Br5ClRb2Te (I4mm) by MACE-MPA-0 (machine-learned potential) (remark: doubtful: the cell and its end members may not have kept one structure) -> excess enthalpy over a mechanical mixture of Fm-3m Rb2TeCl6 and Fm-3m Rb2TeBr6 1.470 meV atom⁻¹